DFT results

Within HSE06, tetragonal Mg2SiGeAs4 (space group I-4, No. 82) is found to have a calculated lowest direct bandgap of 1.938 eV and a hole effective mass (harmonic mean over directions) of 0.247 m_0.

Within M06-2X, Be2LiGaSe4 (space group I-42m) is found to have a calculated lowest direct bandgap of 5.836 eV.

Ga3Al3B2Sb8 (space group R3m) was studied in HISS+SOC (remark: doubtful: the gap is so narrow that the bands may be crossed or inverted), where its calculated lowest direct bandgap equals 0.062 eV.

YLuV2Se8 (space group I-4) (+0.75% biaxial strain in the (001) plane) was studied in HSE12, where its calculated lowest direct bandgap equals 1.159 eV.